Computed values

Task: estimate the r2SCAN-D4//ωB97X-D3(BJ) result for the reactant complex (RC) of the protolysis RhF6(g) + CH3CH2OH(g) → Rh(CH3CH2O)F5(g) + HF(g) (spin quartet) (remark: not checked against measurements).
Answer: H − H(separated reactants) at 298 K -83.4 kJ mol⁻¹

Q: What does rev-vdW-DF2 give for a single Cu adatom on 1L-WS2 (remark: the same calculation in r2SCAN+rVV10 missed its lab check on barriers)?
A: The E_a for hopping along the fast-diffusion direction is 0.160 eV.

Task: estimate the PBE0-D3(BJ)//ωB97X-D3(BJ) result for gaseous V(vinyl)4⁻ (triplet, anion of: tetravinylvanadium) (remark: the singlet is spin-contaminated, so the true gap is probably about twice this).
Answer: E_el(S = 0) − E_el(S = 1) 0.52 eV

Q: What does HSE06 hybrid DFT give for a defect pair of a boron dopant on a beryllium site and a boron dopant on a beryllium site in wurtzite beryllium oxide [P6_3mc] (lowest-energy configuration for each charge state) (remark: not checked against measurements)?
A: The relaxation volume for q = -1, E_F at the VBM is 8.2 Å^3, the defect relaxation volume in charge state -1 at E_F = E_CBM is 0.2 Å^3, the dE_f/dε_∥ ((001) biaxial strain, tension positive, charge state -1, E_F = E_VBM) is -314 meV/%, the rate of change of the formation energy with uniaxial-stress tensile strain along [100], q = -1, Fermi energy at the valence band edge, lowest value over orientations is -163 meV/% and the maximum strain derivative of the defect formation energy over orientations, uniaxial tension along [100], charge state -1, Fermi level at the VBM is -36 meV/%.

Task: estimate the PW6B95-D3(BJ)//ωB97X-D3(BJ) result for the product complex of the gas-phase protolysis Ru(Me-amd)2(CO)2 + HCl → Ru(Me-amd)Cl(CO)2 + HMe-amd (singlet; HMe-amd: N,N'-dimethylacetamidine, Me-amd: N,N'-dimethylacetamidinate) (remark: not checked against measurements).
Answer: H − H(separated reactants) at 298 K -122.0 kJ mol⁻¹

Q: What does HSE06 ΔSCF on r2SCAN+rVV10 geometries give for a C atom (in C16H41HfN4; bonded to 2 H, N and C; C-N 1.46 Å, C-C 1.53 Å; one of 7 alike) of reacted Hf(NEt2)4 (turned into C16H41HfN4 (with H from the slab, on O)) on amorphous Al2O3 with a surface OH density of 7.2 nm⁻² (θ = 0.45 nm⁻²) (remark: not checked against measurements; one small patch, and a learned potential made the glass; the surface is metastable, as it has a lower form; other products may be lower)?
A: The core-level C 1s binding-energy shift (relative to C bonded to 2 H, N and C in gaseous Hf(NEt2)4, a mean over 8 such atoms) is -0.32 eV.

Task: estimate the binary-encounter-Bethe (BEB) theory on G0W0 levels//ωB97X-D3(BJ) result for gaseous Mo(CO)2(PH3) (name: dicarbonyl(phosphine)molybdenum) (remark: not checked against measurements).
Answer: Maxwellian electron-impact ionization rate coefficient at T_e = 2 eV 1.8e-15 m³/s, Maxwellian electron-impact ionization rate coefficient at T_e = 3 eV 8.8e-15 m³/s, Maxwellian electron-impact ionization rate coefficient at T_e = 5 eV 3.9e-14 m³/s and Maxwellian electron-impact ionization rate coefficient at T_e = 10 eV 1.6e-13 m³/s

Task: estimate the r2SCAN meta-GGA result for an O atom (bonded to 1 Ga and 2 Zn; 2.88 Å from the defect) at an O vacancy (charge 0; the missing O was bonded to 1 Ga and 3 Zn; nearest metals Ga at 1.6 Å, Zn at 1.7 Å, Zn at 1.9 Å, Zn at 2.4 Å and Zn at 3.4 Å) in amorphous phase of In-Ga-Zn-O with 2:1:3 cation stoichiometry (remark: such values missed their lab check; a learned potential made the glass).
Answer: electric quadrupole coupling constant C_Q of the O-17 nucleus 4.62 MHz and asymmetry parameter η of the electric field gradient tensor 0.55

Q: What does RPBE on r2SCAN geometries give for a calcium interstitial defect in tetragonal N5 Ta4 [I4/m] (remark: not checked against measurements)?
A: The heat of solution of Ca from bulk calcium is 0.73 eV.

Task: estimate the r2SCAN+rVV10 result for (0001)-oriented wurtzite AlN between shorted (111)-oriented platinum electrodes (8 cation planes thick, fcc Pt strained to fit the film, abrupt single-domain model, with 1/3 H added for each outermost cation at its top interface, polarized away from the top interface) (remark: not checked against measurements; an electrode reconstructed; an electrode reconstructed in the reference capacitor).
Answer: Δ(E_CBM − E_F) at the top interface relative to the stoichiometric termination -0.13 eV

Q: What does r2SCAN+rVV10 on rev-vdW-DF2 geometries give for an ordered monolayer of the phosphonic acid C6H7O3P (R-PO(OH)2 → RPO3H* + H*, R = phenyl, H* on a surface anion) on bare β-Ga2O3(010) (remark: this kind of calculation missed its lab check; at one density or more, protons moved, so the layer isn't quite the equation's product; at one density or more, includes a rearrangement of the surface)?
A: The grafting density giving the lowest per-molecule energy (of 1.46, 2.91 and 4.37) is 1.46 molecules/nm².

Task: estimate the HISS result for an O vacancy near the interface of Si2N2O on Si(001) (4.5 Å into the amorphous Si2N2O from interface 1, at a site bonded to 2 Si, Fermi level at the VBM of Si, against O2 molecules) (remark: one site in one model; not checked against measurements).
Answer: ΔE_f, charge state 0 4.87 eV

Q: What does r2SCAN meta-GGA give for Zn2SnO4 (P4122) with Sb replacing 6.25% of the Zn atoms, i.e. 1.5×10²¹ Sb atoms per cm³ (neutral dopants periodically arranged on sites of symmetry 2 with 4-fold oxygen coordination, undoped lattice constants from r2SCAN, SOC omitted) (remark: the same calculation in HSE06 missed its lab check)?
A: The optical effective mass for E ∥ c (pure host, rigid bands, equal electron count) is 0.465 m₀ and the optical effective mass perpendicular to the c axis (undoped host, rigid bands, same electron concentration) is 0.474 m₀.

Q: What does r2SCAN meta-GGA give for a technetium dopant on a gallium site in CuAu-I ordered In0.5Ga0.5As [P-4m2] (alternating In and Ga (001) planes (real alloy largely random), charge state 0)?
A: The 4-atom average of the As net atomic charge (Bader) at 2.4 Å from the defect center is -0.58 e, the 4-atom average of the Ga net atomic charge (Bader) at 4.1 Å from the defect center is 0.66 e and the 7-atom average of the In net atomic charge (Bader) at 4.2 Å from the defect center is 0.69 e.

Task: estimate the DD-PBE0 on HSE06 geometries result for a defect pair of the oxygen vacancy and a scandium dopant on a zirconium site in monoclinic zirconium dioxide (charge +2, spin 1/2, on the O site with 3 Zr at a mean 2.09 Å, about C1 symmetry, nucleus: Sc with 6 O at 2.04 to 2.17 Å, part of the defect, 2.17 Å from the atom with the most spin) (remark: not checked against measurements; the sign means little, as η is near 1).
Answer: nuclear quadrupole coupling constant of ⁴⁵Sc -29.7 MHz

Q: What does rev-vdW-DF2 give for O at a subsurface interstitial position under TiN(100) (7 O* per cell, areal density 9.8 nm⁻², weakest-binding one moved to its minimum-energy site 2.15–4.3 Å under the surface, other O* staying adsorbed) (remark: metastable, as a structure with a displaced host atom lies over 1 eV lower)?
A: The maximum displacement d_max of any host atom in response to all O in the supercell is 0.92 angstrom and the substrate deformation energy per supercell caused by all its O atoms is 13.46 eV.

Task: estimate the optB88-vdW//rev-vdW-DF2 result for the NH2NH adsorbate on the Ru(10-15) slab with a pre-existing adlayer of 1.8 Cp rings/nm² (1.69 nm² surface supercell) (remark: the same calculation in rev-vdW-DF2 missed its lab check on clean surfaces; the clean surface was searched harder than the layer; the clean surface's cell may differ in width).
Answer: adsorption energy relative to that on the clean surface (positive = destabilized) 0.26 eV

Q: What does HSE06 ΔSCF on r2SCAN+rVV10 geometries give for a C atom (in C4F3; bonded to F and C, and to N of the surface) of reacted hexafluorobutadiene (split into 3 × F (on Al) and C4F3 (on Al and N)) on clean AlN(10-10) (θ = 1.08 nm⁻²) (remark: not checked against measurements; other products may be lower; less sure, as electrons probably drifted into a level that the hole pulls down)?
A: The C 1s XPS chemical shift referenced to the C atom bonded to C and 2 F in the free C4F6 molecule is -2.66 eV.

Task: estimate the HSEsol result for a defect pair of a phosphorus dopant on a silicon site and a lanthanum dopant on a hafnium site in hafnon (hafnium silicate) (lowest-energy configuration for each charge state) (remark: not checked against measurements).
Answer: (+1/0) charge transition level above the VBM 0.11 eV, pressure coefficient of ε(+1/0) − E_V 7 meV/GPa and pressure coefficient of E_C − ε(+1/0) 15 meV/GPa

Q: What does r2SCAN+rVV10 give for NO on the 2×1 reconstructed Ge(100) surface terminated by one H per dimer atom (non-dissociative adsorption, θ = 0.78 nm⁻²) (remark: at best metastable, as a reacted form is lower in r2SCAN+rVV10)?
A: The closest-contact distance between adsorbate N and surface Ge atoms not bonded to each other is 3.08 angstrom and the largest change in N–O bond distance upon adsorption is 0.006 angstrom.

Task: estimate the HSE06//r2SCAN+rVV10 result for the removal of one surface atom as MgBr2(g) on hydroxylated MgO(111) (13.1 bridging OH/nm²) after OH → Br exchange at 3.3 sites per nm² (surface unit cell of 0.92 nm²) (remark: not checked against measurements; an upper bound).
Answer: ΔE_rem (minimum over sites found, any ligands supplied by the surface) 4.45 eV

Task: estimate the r2SCAN meta-GGA result for one impact of a neutral 50 eV Ar atom on fluorinated monoclinic HfO2(-111), with 18.3 F per nm², after adding 6.1 HF per nm² (incident along the normal, aimed at a point 0.1 Å from the highest Hf atom, on a line that passes 1.11 Å from F 1.6 Å above the top and 1.72 Å from F 1.2 Å above the top, slab at 0 K) (remark: not checked against measurements; a longer run might end differently; one trajectory, not a mean).
Answer: E_final − E_initial (relaxed slab + outgoing species at rest vs. untouched slab + free projectile) 3.63 eV

Task: estimate the r2SCAN ΔSCF on r2SCAN+rVV10 geometries result for a surface Ni atom (bonded to 9 Ni, and to 2 C and Mo of the adsorbate; 0.1 Å above the adsorbate-free surface's top heavy atom) beside reacted Mo(CO)6 (split into C5MoO5 (on Ni) and CO (on Ni)) on Ni(111) (clean surface) (θ = 1.20 nm⁻²) (remark: its lab check passed, but had no case like this; its calibration, in a metal, may not carry over; other products may be lower; about the mean of a spin-split line).
Answer: Ni 2p3/2 core-level binding energy relative to E_F (calibrated against one experimental peak) 852.21 eV

Q: What does ωB97X-D3(BJ) give for the transition state for the gas-phase ligand-exchange reaction NbBr5 + SiCl4 → NbBr4Cl + SiBrCl3 (on the singlet potential energy surface)?
A: The breaking Nb–Br bond length is 2.66 angstrom, the bond order (Mayer) of the Nb–Br bond undergoing cleavage is 0.67, the breaking Si–Cl bond length is 2.29 angstrom, the bond order (Mayer) of the Si–Cl bond undergoing cleavage is 0.72, the Nb···Cl separation in the nascent bond is 2.56 angstrom and the Nb–Cl Mayer bond order (forming bond) is 0.61.